First-principles data

Mg/W co-doped tetragonal ZrO₂ (P42/nmc) with 6.25% Mg and 6.25% W on the cation sites (stress-free, Zr₂₈Mg₂W₂O₆₄ SQS supercell, one configuration) was studied in DFT-PBEsol (remark: not checked against measurements; the tetragonal cell is distorted, and is tetragonal only on average), where its orientationally averaged ε∞ equals 5.49.
Within r²SCAN+rVV10, polar orthorhombic (Pca21) ZrO2 with Al on 6.25% of the cation sites and H on 3.12% of the anion sites (stress-free, one quasi-random Zr30Al2O62H2 cell) (remark: not checked against measurements) is found to have an orientationally averaged ε∞ of 5.00.
the polar Pca2₁ phase of HfO₂ with 3.12 cat.% Sr and 6.25 cat.% Nb (stress-free, Hf₂₉Nb₂SrO₆₄ SQS supercell, one configuration) was studied in r²SCAN+rVV10 (remark: not checked against measurements), where its orientationally averaged ε∞ equals 4.83.
Within DFT-r2SCAN, tetragonal (P42/nmc) ZrO2 with Sc on 12.5% of the cation sites and Mo on 6.25% of the cation sites (stress-free, one quasi-random Zr26Sc4Mo2O64 cell) (remark: not checked against measurements) is found to have an orientationally averaged ε∞ of 5.12.
Within DFT-r2SCAN, Al/Mo co-doped tetragonal HfO₂ (P42/nmc) with 6.25% Al and 3.12% Mo on the cation sites (stress-free, Hf₂₉Al₂MoO₆₄ SQS supercell, one configuration) (remark: not checked against measurements; the tetragonal cell is distorted, and is tetragonal only on average) is found to have an orientationally averaged ε∞ of 4.64.
Within DFT-r2SCAN, tetragonal (P42/nmc) Hf0.5Zr0.5O2 with Ga on 3.12% of the cation sites and P on 3.12% of the cation sites (stress-free, one quasi-random Hf15Zr15GaPO64 cell) (remark: not checked against measurements; the tetragonal cell is distorted, and is tetragonal only on average) is found to have an orientationally averaged ε∞ of 4.81.
Within DFT-HSE06, yttrium and phosphorus co-doped HfO₂, monoclinic P21/c polymorph, 3.12% and 3.12% of cation sites respectively (stress-free, Hf₃₀YPO₆₄ SQS supercell, one configuration) (remark: not checked against measurements) is found to have an orientationally averaged ε∞ of 4.16.
Within DFT (LDA), tetragonal HfO₂ in P42/nmc with Al at 6.25% and Gd at 6.25% of the cation sites and O vacancies at 3.12% of the O sites for charge neutrality (stress-free, Hf₂₈Al₂Gd₂O₆₂ SQS supercell, one configuration) (remark: not checked against measurements; the tetragonal cell is distorted, and is tetragonal only on average) is found to have an orientationally averaged ε∞ of 4.98.
Within DFT-HSE06, polar o-Hf₀.₂₅Zr₀.₇₅O₂ with 12.5% of the cations replaced by Sc and 3.12% of the O sites left vacant as compensation (stress-free, Zr₂₁Hf₇Sc₄O₆₂ SQS supercell, one configuration) (remark: not checked against measurements; the polar phase is strongly distorted) is found to have an orientationally averaged ε∞ of 4.51.
polar orthorhombic (Pca21) HfO2 with Se on 6.25% of the anion sites (stress-free, Hf32O60Se4 cell) was studied in DFT-PBEsol (remark: not checked against measurements), where its orientationally averaged ε∞ equals 5.82.
tetragonal (P42/nmc) Hf0.5Zr0.5O2 with Y on 12.5% of the cation sites and Mo on 6.25% of the cation sites (stress-free, one quasi-random Hf13Zr13Y4Mo2O64 cell) was studied in DFT (LDA) (remark: not checked against measurements; the tetragonal cell is distorted, and is tetragonal only on average), where its orientationally averaged ε∞ equals 5.44.
Within r²SCAN+rVV10, Sc/V co-doped tetragonal HfO₂ (P42/nmc) with 6.25% Sc and 6.25% V on the cation sites (stress-free, Hf₂₈Sc₂V₂O₆₄ SQS supercell, one configuration) (remark: not checked against measurements; the tetragonal cell is distorted, and is tetragonal only on average; the cell is held, and may deform if free) is found to have an orientationally averaged ε∞ of 4.88.